α-cristobalite SiO2(101) surface with 4.9 single silanol groups/nm², reaction Y-O-H* + Zr(NMe2)4 → Y-O-Zr(NMe2)3* + HNMe2 (next cycle's ligand exchange; following O-H* + YCp3 → O-Y(C5H5)2* + CpH and then O-Y(C5H5)2* + H2O → O-Y(C5H5)(OH)* + CpH and then O-Y(C5H5)(OH)* + H2O → O-Y(OH)2* + CpH; the grafted Y is bonded to three O and one OH of the surface), 1.63 nm² cell by HSE06-D3(BJ)//r2SCAN+rVV10 (remark: a surface group had already gained or lost an atom, unlike in the equation; the starting fragment isn't quite the equation's) => theoretical thin-slab Eg including surface states prior to reaction 6.60 eV, slab HOMO energy vs. vacuum before reaction -7.75 eV, lowest unoccupied eigenvalue of the slab prior to the step (E_vac = 0) -1.15 eV, theoretical band gap of the thin slab at the transition state (surface states included) 4.60 eV, theoretical E_gap (thin slab, incl. surface states, after reaction, any gas product removed) 4.69 eV, position of the slab's highest filled level on the vacuum scale following the reaction and release of any volatile product -5.57 eV